First-principles data

Q: What does r²SCAN+D3 give for GaGeAsSe glass (atomic ratio Ga:Ge:As:Se = 8:24:10:58) (remark: a learned potential made the glass)?
A: The form. energy is -0.228 eV/atom.

Q: What does r²SCAN+D3 give for amorphous As24Sb23Ge11.5S41.5 (remark: a learned potential made the glass)?
A: The form. energy is -0.100 eV/atom.

Task: estimate the DFT-r2SCAN result for Si–Al–La–O glass (23.9 at.% Si, 7 at.% Al, 4.2 at.% La and 64.8 at.% O) (remark: a learned potential made the glass).
Answer: form. energy -3.048 eV/atom

Q: What does DFT-r2SCAN give for Si–Ti–Mg–O glass (29.6 at.% Si, 2.4 at.% Ti, 2 at.% Mg and 66 at.% O) (remark: a learned potential made the glass)?
A: The form. energy is -2.921 eV/atom.